Task: estimate the linear response in PBEsol result for AgCd₅ (space group Cm).
Answer: electron-phonon coupling constant 0.25

Task: estimate the linear response in r2SCAN result for Ho2Ir2Si (space group C2/c).
Answer: electron-phonon coupling constant 0.75

Q: What does linear response in r2SCAN give for rock-salt yttrium monosulfide?
A: The electron-phonon coupling constant is 0.71.

Task: estimate the linear response in r2SCAN result for MgTi₄N₅ (space group C2/m) (spin-orbit: if heavy).
Answer: electron-phonon coupling constant 0.73

Task: estimate the linear response in r2SCAN result for BaAgGe (space group P6₃/mmc) (spin-orbit: if heavy).
Answer: electron-phonon coupling constant 0.512

Q: What does linear response in r2SCAN give for ScPdGe (space group P-62m)?
A: The electron-phonon coupling constant is 0.63.

Task: estimate the linear response in r2SCAN result for Ru2VGa (space group Fm-3m).
Answer: electron-phonon coupling constant 0.10

Q: What does linear response in r2SCAN give for Rh3Zn4 (space group R-3)?
A: The electron-phonon coupling constant is 0.172.

Task: estimate the linear response in r2SCAN result for ScTi₂N₂ (space group R3̄m) (spin-orbit: if heavy).
Answer: electron-phonon coupling constant 0.38

Q: What does linear response in r2SCAN give for Ca2Rh3Ge (space group R-3m)?
A: The electron-phonon coupling constant is 0.39.

Q: What does linear response in r2SCAN give for Ti₄TaN₄ (space group I4/m)?
A: The electron-phonon coupling constant is 0.49.

Q: What does linear response in r2SCAN give for ScRhGa₃ (space group Pnma) (spin-orbit: if heavy)?
A: The electron-phonon coupling constant is 0.49.

Q: What does linear response in r2SCAN give for Al₃S₄ (space group Fd3̄m)?
A: The electron-phonon coupling constant is 0.41.

Q: What does linear response in r2SCAN give for Sc2BiS (space group R-3m)?
A: The electron-phonon coupling constant is 0.50.

Task: estimate the linear response in r2SCAN result for Sr₂N (strontium subnitride) (space group R3̄m).
Answer: electron-phonon coupling constant 0.08

Task: estimate the linear response in r2SCAN result for Zr₆N₂H (space group Pnnm).
Answer: electron-phonon coupling constant 0.53